slab model of the tetragonal HfO2 (001) surface (P42/nmc, free-standing, 6 cation layers), indexed on a 3.6 × 3.6 × 5.2 Å cell, with 2 × (O added as a peroxide) on each face per 25 Å² cell by HSE06 on r2SCAN+rVV10 geometries (remark: not checked against measurements; it may have no barrier to the lower form; only metastable; the k-mesh can miss a band edge) -> ionisation energy (face with the higher vacuum level) 8.73 eV, ionisation energy (face with the lower vacuum level) 7.09 eV, electron affinity (face with the higher vacuum level) 4.62 eV, electron affinity (face with the lower vacuum level) 2.98 eV, calculated band gap (counting any surface states) 4.1 eV
isolated slab with 2 metal-atom layers built from bulk ferroelectric Pca21 Hf0.5Zr0.5O2 in the (001) orientation, polar axis c, Hf and Zr in alternate planes, with 1 × (OH⁻ added on the positive face and H⁺ added on the negative face) per 26 Å² cell by r2SCAN+rVV10 (remark: the same calculation in HSE06 missed its lab check; it may have no barrier to the lower form; sensitive to the arrangement of H; only metastable; the k-mesh can miss a band edge) -> ionisation energy (from the bulk band edge, polarization's positive face) 6.99 eV, ionisation energy (from the bulk band edge, polarization's negative face) 6.60 eV
slab model of the tetragonal ZrO2 (101) surface (P42/nmc, free-standing, 5 cation layers), indexed on a 3.6 × 3.6 × 5.2 Å cell, with 1 H2O taken up on each face per 45 Å² cell by one-shot HSE06 on r2SCAN+rVV10 orbitals and geometries (remark: not checked against measurements; sensitive to the arrangement of H; the k-mesh can miss a band edge) -> ionisation energy (mean of both faces) 7.68 eV, electron affinity (mean of both faces) 1.98 eV, calculated band gap (counting any surface states) 5.7 eV